DFT results

MACE-MPA-0 (machine-learned potential) gives BaCuZn2 in R-3m an atomic volume of 24.6 Å^3/atom.

PET-OMat-S (machine-learned potential) gives Pt7Ag in Fm-3m an atomic volume of 15.7 Å^3/atom.